According to PBEsol, from the Fermi surface, tetragonal Zr₃Te [I4̄, No. 82] has a mean plasma frequency of 1.38 eV. At the r²SCAN+rVV10 level, hexagonal CsSnBi [P6̄m2, No. 187] shows a net spin moment of 0.0 μ_B/atom. According to DFT-r2SCAN, orthorhombic GdCo₂NiB₂ [Cmmm, No. 65] has a shear modulus G of 119.5 GPa and an elastic modulus (E) of 299 GPa. According to DFT-r2SCAN, LaNi4Ga [P-6m2] has a theoretical electronic band gap of 0.0 eV.